DFT results

Rb₂TlCO₃F [P2₁/m] by DFT-PBEsol (remark: doubtful: the cell and its end members may not have kept one structure) => excess enthalpy over a mechanical mixture of P63/m Tl₃CO₃F and P63/m Rb₃CO₃F -16.00 meV atom⁻¹